At the BEEF-vdW on rescaled rev-vdW-DF2 geometries level, Zn in place of one Si atom 0.5 Å below the Si-terminated tetragonal MoSi2(112) surface (remark: the same calculation in rev-vdW-DF2 missed its lab check on pure metals) shows a Zn-for-Si substitution energy vs. solid zinc and silicon of 0.19 eV and an E_segr from a like site at 4.4 Å depth to this site (negative if exothermic) of -1.08 eV. At the rev-vdW-DF2 level, substitutional O at a lattice site 0.7 Å below the stepped Rh(211) surface (O relaxes off the site) (remark: this method missed its lab check on pure metals; metastable, as the impurity lies lower away from the site) shows an E_sub (O from H2O(g) − H2(g), Rh to Rh(s)) of 1.75 eV and an E_segr from a like site at 4.5 Å depth to this site (negative if exothermic) of -1.86 eV. At the BEEF-vdW on rescaled rev-vdW-DF2 geometries level, Ga_Ru in the outermost atomic layer of Ru(10-10) (remark: the same calculation in rev-vdW-DF2 missed its lab check on pure metals) shows a substitution energy of Ga for Ru (Ga referenced to gas-phase GaH3 minus 3/2 H2, Ru to solid Ru) of -3.00 eV and an E_segr from a like site at 4.6 Å depth to this site (negative if exothermic) of -1.59 eV. At the r2SCAN+rVV10 on rescaled rev-vdW-DF2 geometries level, P in place of one Si atom 5.1 Å below the Si-terminated C49-TiSi2(021) surface (axes a < c < b) (remark: the same calculation in rev-vdW-DF2 missed its lab check on pure metals; the real surface would probably be partly covered by its own adatoms) shows a substitution energy of P for Si (P referenced to gas-phase PH3 minus 3/2 H2, Si to solid Si) of -0.28 eV.